Crystal, System, Functional, Remark, Result
bare W(110), "reaction [C7H5O2]* + HfCl4 → Cl* + [C7H5O2]HfCl3* at a full inhibitor layer of benzoic acid (bound by PhCOOH → C7H5O2* + ½ H2; 2.0 per nm²), 1.48 nm² cell, gas at 10 Pa", transition-state theory on r2SCAN+rVV10, "not checked against measurements; a higher saddle may lie on the way; from a constrained structure, not a true saddle; the constraint may raise the top; the product can fall back, so it assumes a further step that takes 1 s; with estimated vibrations", "lg(r_net / s⁻¹) per site, competing pathways excluded, T = 150 °C -6.7; lg(r_net / s⁻¹) per site, competing pathways excluded, T = 250 °C -8.1; lg(r_net / s⁻¹) per site, competing pathways excluded, T = 350 °C -9.0"
"HfO2(-111) (monoclinic, hydroxylated, terminal OH 2.3/nm², bridging OH 2.3/nm²)", "reaction O-H* + RuO4 → O-RuO3(OH)*, supercell area 1.31 nm², p_gas = 10 Pa", transition-state theory on r2SCAN+rVV10, "this method missed its lab check on sticking probabilities; a lower path may exist; other bonds change too; the adsorbed and transition states count from slightly different forms of the surface; the product can fall back, so it assumes a further step that takes 1 s; the reference surface relaxed to a lower form; the surface rearranged as it relaxed", "lg(r_net / s⁻¹) per site, competing pathways excluded, T = 150 °C -5.3; lg(r_net / s⁻¹) per site, competing pathways excluded, T = 250 °C -4.5; lg(r_net / s⁻¹) per site, competing pathways excluded, T = 350 °C -5.7; lg(r_net / s⁻¹) per site, competing pathways excluded, T = 450 °C -6.8"